rhombohedral TiKTe₂ in R3̄m, No. 166 (double counting: fixed, bands: pbesol, kelvin: 600) was studied in PBEsol+DMFT at 600 K with a fixed double counting, paramagnetic, where its paramagnet's gap by DMFT equals 0.0 eV, its mass enhancement by DMFT equals 1.86, its electronic heat capacity coefficient γ by DMFT, per formula unit equals 27.1 mJ/(mol K²), its paramagnet's largest lasting local moment along one axis by DMFT equals 0.76 μB and its largest instantaneous local moment along one axis by DMFT equals 1.66 μB.

Within HSE, rhombohedral TaCuBiNaO₆ in R3, No. 146 is found to have a calculated band gap of 1.91 eV.

orthorhombic WSc₂O₅ in Pmm2, No. 25 was studied in r²SCAN, where its net magnetic moment equals 0.00 μB/atom.

KNO₃-IV was studied in r²SCAN, where its formation energy equals -1.06 eV/atom. Measurements on it find a formation enthalpy of -495 kJ/mol (298 K).

monoclinic Sn₄Fe₃V₃ in C2/m, No. 12 was studied in r²SCAN (remark: the magnetic order is undecided), where its net magnetic moment equals 0.00 μB/atom.

The (100) surface of CsRb2AuPb3Sn in Pmn21 was studied in r2SCAN+rVV10, where its ionization energy equals 1.68 eV.

orthorhombic Fe₁₀LuSi₂ in Immm, No. 71 was studied in r²SCAN, where its shear modulus equals 85 GPa and its Young's modulus equals 214 GPa.

Within r2SCAN+U, orthorhombic TiGa₂CoO₆ in Pnnm, No. 58 is found to have a largest atomic moment of 2.62 μB, a magnetisation of 0.00 T and a lead of parallel spins over the best other order of -1.2 meV per magnetic atom.

Within r2SCAN+rVV10, Zn2OS in Pna21 is found to have a formation energy of -1.27 eV/atom.

Within GW (G₀W₀@HSE06), monoclinic Sn₄Na₁₅IO₁₈F₂ in P2, No. 3 (start: HSE06) is found to have a calculated band gap of 3.54 eV.

tetragonal ordered Mg₀.₂₅Zn₀.₇₅O in I4̄2m, No. 121 was studied in r²SCAN, where its net magnetic moment equals 0.00 μB/atom.

The (112̄0) facet of trigonal Al₂Co₂Si in P3̄m1, No. 164 (no spin) was studied in r²SCAN, where its work function equals 4.83 eV.